DFT results

Crystal & Symmetry & Functional & Result \\
\hline
K$_2$S$_3$O$_{10}$ & P$\bar{1}$ & HSE06 & computed least direct gap 7.33 eV \\
LaGeAsO$_6$ & P312 & HSE06 & computed least direct gap 6.07 eV; computed band gap with spin-orbit coupling 5.83 eV \\
Fe$_{12}$CN$_2$ (11$\bar{2}$2) surface & P312 & r2SCAN & surface energy 2.0 J/m2 \\
ordered Co$_3$Ir$_2$ZnGa$_{3.5}$Al$_{0.5}$ (001) surface & C2/m & PBEsol & work function 5.1 eV \\